Computed values

ordered InSe0.125S0.875 (R3m)
functional: HSE06+D3
energy of mixing from InS and InSe in the R-3m structure: 1.387 meV/atom

MoNi2Si2 (molybdenum nickel silicide) (P4/mbm), (100) surface plane, film thickness 10.1 Å
functional: DFT (r2SCAN)
work function: 5.19 eV